4H-SiC (P63mc), Ag on Si's site, 4H polytype, charge 0, spin 3/2, on the hexagonal site of Si, about C3v symmetry, nucleus: Si with 4 C at 1.84 to 1.89 Å, 3.11 Å from the atom with the most spin, mean of 6 alike | r2SCAN on HSE06 geometries | net spin on the atom (in its Voronoi cell): 0.011 electrons
ferroelectric orthorhombic hafnium dioxide, zirconium substituting for hafnium neighboring silicon substituting for hafnium, charge +1, spin 1/2, about C1 symmetry, nucleus: Hf with 7 O at 2.10 to 2.24 Å, 3.62 Å from the atom with the most spin | r2SCAN on HSE06 geometries (remark: the electron may be partly the host's own) | net spin on the atom (in its Voronoi cell): -0.002 electrons
elemental silicon-I, cobalt interstitial neighboring zinc on a lattice site, charge -1, spin 1, about C3v symmetry, nucleus: Co with 1 Zn at 2.40 Å and 9 Si at 2.48 to 2.78 Å, part of the defect and with the most spin | DD-PBE0 on HSE06 geometries | net spin on the atom (in its Voronoi cell): 1.540 electrons
wurtzite aluminium nitride (P63mc), nickel substituting for aluminum, charge -2, spin 1/2, about Cs symmetry, nucleus: Ni with 4 N at 2.06 to 2.18 Å, part of the defect and with the most spin | DD-PBE0 on HSE06 geometries | net spin on the atom (in its Voronoi cell): 0.974 electrons
diamond-cubic germanium, titanium interstitial, at the measured lattice, charge +2, spin 1, about C3v symmetry, nucleus: Ge with 4 Ge at 2.44 to 2.57 Å and 1 Ti at 2.58 Å, 2.58 Å from the atom with the most spin, mean of 3 alike | PBEsol on HSE06 geometries | net spin on the atom (in its Voronoi cell): 0.029 electrons
BN (F-43m), Mg on B's site next to Si on B's site, charge +1, spin 1/2, about Cs symmetry, nucleus: Si with 4 N at 1.65 to 1.69 Å, part of the defect, 4.29 Å from the atom with the most spin | r2SCAN on HSE06 geometries | net spin on the atom (in its Voronoi cell): 0.001 electrons
ordered Hf0.5Zr0.5O2 (Pc), silicon substituting for hafnium neighboring fluorine substituting for oxygen, polar orthorhombic phase, Hf and Zr in alternate (001) planes, charge 0, spin 1/2, on the O site with 2 Hf and 1 Zr at a mean 2.11 Å, about C1 symmetry, nucleus: Hf with 7 O at 2.03 to 2.26 Å, 3.39 Å from the atom with the most spin | r2SCAN on HSE06 geometries (remark: this charge is never the stable one) | net spin on the atom (in its Voronoi cell): 0.010 electrons
hexagonal lanthanum(III) oxide (P-3m1), lanthanum vacancy defect neighboring fluorine substituting for oxygen, charge -3, spin 1/2, on the O site with 4 La at a mean 2.39 Å, about Cs symmetry, nucleus: La with 7 O at 2.31 to 2.72 Å, 3.96 Å from the atom with the most spin, mean of 2 alike | PBEsol on HSE06 geometries | net spin on the atom (in its Voronoi cell): 0.007 electrons